r2SCAN meta-GGA predicts that the sodium plutonium oxide Na₃Pu₄O₁₂ in P1̄ has a me* of 7.60 m₀.

r2SCAN meta-GGA gives the yttrium scandium phosphide YScP₂ in P4/mmm a volume-normalised absorption cross-section of a small spherical particle in water over 400–700 nm of 13 μm²/μm³ and a volume-normalised absorption cross-section of a small spherical particle in water over 700–1350 nm of 4.1 μm²/μm³.